Computed values

At the HISS level, the oxygen vacancy with an added nitrogen atom near the interface of amorphous SiO₂ deposited on β-Ga₂O₃(2̄01) (1.0 Å into the β-Ga2O3 from interface 1) (remark: one site in one model; the passivant doesn't stay bonded at the defect; includes a wider rearrangement of the stack; the same calculation in HSE06 missed its lab check) shows a transition level above valence band of β-Ga2O3 (+5/+4) of 1.44 eV and a transition level above valence band of β-Ga2O3 (+4/-1) of 2.50 eV.